{"compound": "nickel", "space_group": "Fm-3m, cubic", "system": "edge dislocation with Burgers vector 1/2⟨110⟩, 1/2⟨110⟩(111) slip system, dislocation line along ⟨112⟩, dipole array with a core–core distance of 22 Å", "method": "RPBE", "remark": "not checked against measurements", "lowest Voronoi volume change per atom with respect to the bulk, dislocation core [%]": -3.0, "max[(V_Voronoi − V_bulk)/V_bulk] over core atoms [%]": 6.7, "distance over which the edge component of the slip rises from 25% to 75% of its total [angstrom]": 9.8}
{"compound": "V", "space_group": "Im-3m", "system": "1/2⟨111⟩ 71° mixed dislocation, Burgers vector 1/2⟨111⟩, line along ⟨111⟩, glide plane (110), dipole array with cores 21 Å apart", "method": "PBEsol", "remark": "not checked against measurements", "lowest Voronoi volume change per atom with respect to the bulk, dislocation core [%]": -5.4, "max[(V_Voronoi − V_bulk)/V_bulk] over core atoms [%]": 9.1, "distance over which the edge component of the slip rises from 25% to 75% of its total [angstrom]": 5.5}
{"compound": "indium arsenide", "space_group": "F-43m, cubic", "system": "1/2⟨110⟩{001} edge dislocation, Burgers vector 1/2⟨110⟩, line along ⟨110⟩, glide plane (001), core structure: 5/7 ring, dipole array with cores 21 Å apart", "method": "r²SCAN", "remark": "not checked against measurements; the crystal between the cell's cores is strongly sheared", "lowest Voronoi volume change per atom with respect to the bulk, In core [%]": -9.3, "maximum change in atomic Voronoi volume relative to bulk at the In core [%]": 21.4}
{"compound": "GaSb", "space_group": "F-43m", "system": "30° Shockley partial, Burgers vector 1/6⟨112⟩, line along ⟨110⟩, glide plane (111), core structure: Ga core: glide set, with its core atoms paired along the line; Sb core: glide set, unreconstructed, dipole array with cores 21 Å apart", "method": "r²SCAN", "remark": "not checked against measurements", "lowest Voronoi volume change per atom with respect to the bulk, Sb core [%]": -2.6, "maximum change in atomic Voronoi volume relative to bulk at the Sb core [%]": 15.4}
{"compound": "boron phosphide", "space_group": "F-43m, cubic", "system": "vacancy-type Frank partial dislocation, Burgers vector 1/3⟨111⟩, line along ⟨110⟩, fault plane (111), core structure: 5/7 ring, with every atom fourfold, dipole array with cores 13 Å apart", "method": "r²SCAN", "remark": "not checked against measurements", "lowest Voronoi volume change per atom with respect to the bulk, P core [%]": -12.1, "maximum change in atomic Voronoi volume relative to bulk at the P core [%]": 16.6}
{"compound": "palladium", "space_group": "Fm-3m, cubic", "system": "edge dislocation with Burgers vector 1/2⟨110⟩, 1/2⟨110⟩(111) slip system, dislocation line along ⟨112⟩, dipole array with a core–core distance of 24 Å", "method": "PBEsol", "remark": "not checked against measurements", "lowest Voronoi volume change per atom with respect to the bulk, dislocation core [%]": -2.2, "max[(V_Voronoi − V_bulk)/V_bulk] over core atoms [%]": 6.5, "distance over which the edge component of the slip rises from 25% to 75% of its total [angstrom]": 10.0}
{"compound": "GaP", "space_group": "F-43m", "system": "90° Shockley partial, Burgers vector 1/6⟨112⟩, line along ⟨110⟩, glide plane (111), core structure: glide set, with the single-period reconstruction, dipole array with cores 19 Å apart", "method": "r²SCAN", "remark": "not checked against measurements", "lowest Voronoi volume change per atom with respect to the bulk, Ga core [%]": -5.5, "maximum change in atomic Voronoi volume relative to bulk at the Ga core [%]": 7.8}